First-principles data

Formula; Space group; System; Theory; Remark; Isotropic hyperfine parameter a(⁶⁹Ga) [MHz]; b(⁶⁹Ga) (axial hf term, A∥ = a + 2b) [MHz]
wurtzite GaN; P63mc; vacancy of Ga, charge -2, spin 1/2, about Cs symmetry, nucleus: Ga with 4 N at 1.92 to 1.96 Å, 1.92 Å from the atom with the most spin, mean of 2 alike; HSE06; the isotropic part lacks core polarization; -102; 1.12
beta-Ga2O3; -; copper-for-gallium substitution (Cu_Ga), charge 0, spin 1, on the Ga site with 6 O at a mean 2.00 Å, about Cs symmetry, nucleus: Ga with 6 O at 1.94 to 2.08 Å, 3.07 Å from the atom with the most spin, mean of 2 alike; DD-PBE0 on HSE06 geometries; the isotropic part lacks core polarization; -13.8; 0.28